DFT results

| formula | space group | case | functional | remark | result |
|---|---|---|---|---|---|
| MgPTe3 | C2/m | at 300 K | r2SCAN+rVV10 | - | median group velocity of heat-carrying phonons along the direction of highest thermal conductivity 1.6 km s⁻¹; median relaxation time τ of the heat carriers in the direction of maximum thermal conductivity 16 ps |
| Sr$_2$(CN$_2$)F$_2$ | P$\bar{3}$m1 | - | r2SCAN | - | vibrational free energy at 50 K 72 meV atom⁻¹; vibrational free energy at 100 K 70 meV atom⁻¹; vibrational free energy at 200 K 58 meV atom⁻¹; vibrational free energy at 298 K 37 meV atom⁻¹; vibrational free energy at 600 K -63 meV atom⁻¹; vibrational free energy at 1000 K -249 meV atom⁻¹ |
| half-Heusler TiIrAs | F-43m | - | HSE06 + SOC | - | intrinsic carrier concentration n$_i$ at T = 900 K 1.4e+16 cm⁻³ |
| Ba$_3$SrSn$_2$O$_6$ | P$\bar{3}$m1 | positive charge carriers (holes) | HSE06 + SOC | - | Seebeck coefficient (1e+18 cm⁻³ doping, 300 K) 476 uV/K; Seebeck coefficient (1e+19 cm⁻³ doping, 300 K) 282 uV/K; Seebeck coefficient (1e+20 cm⁻³ doping, 300 K) 115 uV/K; Seebeck coefficient (1e+21 cm⁻³ doping, 300 K) 33 uV/K |
| Ga2TeSeS | Cc | - | HSE06 | - | ε$_∞$ 6.63; index of refraction 2.57; birefringence Δn 0.145; reflectance in the transparent region below the gap 0.194; electronic contribution to the polarizability 20.5 Å³ per formula unit |
| ScZrMoO$_6$ | P4$_2$nm | - | r2SCAN+U and HSE06 | signs depend on the cell's orientation | piezoelectric polarisation per unit strain, e$_{15}$ -0.05 C/m²; piezoelectric polarisation per unit strain, e$_{31}$ -0.12 C/m²; piezoelectric polarisation per unit strain, e$_{33}$ 0.22 C/m² |
| La$_2$AgP$_2$O | C2/m | - | HSE06 + SOC | - | σ/τ in the direction of maximum conductivity at zero doping and T = 300 K 6.2e-05 ×10¹⁸ per Ω m s; σ/τ in the direction of maximum conductivity at zero doping and T = 600 K 0.041 ×10¹⁸ per Ω m s; σ/τ in the direction of maximum conductivity at zero doping and T = 900 K 0.46 ×10¹⁸ per Ω m s; second-highest principal conductivity over scattering time at 300 K without doping 6e-05 ×10¹⁸ per Ω m s; second-highest principal conductivity over scattering time at 600 K without doping 0.035 ×10¹⁸ per Ω m s; second-highest principal conductivity over scattering time at 900 K without doping 0.34 ×10¹⁸ per Ω m s |
| MgPtZn2 | I4/mmm | - | PBEsol + SOC | - | energy below which phonons contribute half of the electrical resistivity at 77 K 9.7 meV |